According to r2SCAN+DMFT at 600 K, rhombohedral perovskite LaNiO3 has a magnetic-ion share of the DOS at whichever edge of that gap has the smaller share of 0.00 %. According to r2SCAN+DMFT at 600 K, CrVO3 [R-3, No. 148] (double counting: following, bands: r2scan, kelvin: 600) has a magnetic-ion share of the DOS at whichever edge of that gap has the smaller share of 70 %. At the PBEsol+DMFT at 600 K level, Fe5O7 [Cm, No. 8] shows a magnetic-ion share of the DOS at whichever edge of that gap has the smaller share of 34 %. At the r2SCAN+DMFT at 600 K level, α-MnMoO4-type CrVO4 shows a magnetic-ion share of the DOS at whichever edge of that gap has the smaller share of 31 %. According to PBEsol+DMFT at 600 K, CrVWO6 [P-42_1m, No. 113] (double counting: following, kelvin: 600) has a magnetic-ion share of the DOS at whichever edge of that gap has the smaller share of 40 %. At the PBEsol+DMFT at 600 K level, CdCl2-type NiCl2 (double counting: following, kelvin: 600) shows a magnetic-ion share of the DOS at whichever edge of that gap has the smaller share of 56 %. According to PBEsol+DMFT at 600 K, Pb2MnO4 [P-42_1c, No. 114] has a magnetic-ion share of the DOS at whichever edge of that gap has the smaller share of 39 %. According to PBEsol+DMFT at 600 K, spinel CoCr2O4 (double counting: following, bands: pbesol, kelvin: 600) has a magnetic-ion share of the DOS at whichever edge of that gap has the smaller share of 68 %. According to PBEsol+DMFT at 600 K, CrTiMoO6 [P-42_1m, No. 113] (double counting: following, kelvin: 600) has a magnetic-ion share of the DOS at whichever edge of that gap has the smaller share of 66 %. According to r2SCAN+DMFT at 600 K, La2AgO4 [P2_1/c, No. 14] (double counting: following, bands: r2scan, kelvin: 600) has a magnetic-ion share of the DOS at whichever edge of that gap has the smaller share of 0.00 %. At the PBEsol+DMFT at 600 K level, KNiAl2(PO4)3·2H2O [C2/c, No. 15] shows a magnetic-ion share of the DOS at whichever edge of that gap has the smaller share of 61 %.